DFT results

CaPd₆Au₅ [Immm]
functional: DFT (r2SCAN)
density of states at the Fermi energy including spin-orbit interaction: 0.34 per eV per atom

Hf₂Au₆In [C2/m]
functional: DFT (r2SCAN)
Hf 5d orbital occupancy per atom: 3.1
occupied Hf 5d band centre relative to E_F: -3.31 eV
Au 5d orbital occupancy per atom: 9.6
occupied Au 5d band centre relative to E_F: -5.35 eV
In 5s orbital occupancy per atom: 1.3
occupied In 5s band centre relative to E_F: -6.71 eV

Ag₂PbSnBr₆ [R3̄]
functional: r²SCAN+rVV10 shifted to the HSE06 gap
ordinary refractive index at 589 nm: 2.46
refractive index along the c axis at 589 nm: 2.51

Ca₂ScNi₃As₄ [P4̄m2]
functional: DFT (r2SCAN)
plasma frequency ω_p: 2.75 eV
v_F,rms: 3.64 ×10⁵ m/s
resistivity–mean free path product (ρλ): 27.8 ×10⁻¹⁶ Ω m²
min. plasma freq.: 1.14 eV
maximum Drude plasma frequency: 3.27 eV
best-axis ρλ: 20.5 ×10⁻¹⁶ Ω m²